DFT results

| crystal | symmetry | theory | remark | result |
|---|---|---|---|---|
| NpO2F2 | R-3m | rVV10 | without LO-TO splitting | highest optical phonon frequency at Γ 914 cm^-1 |
| WNb2Pt | Amm2, no. 38 | HSE03 | - | calculated band-gap energy 0.00 eV |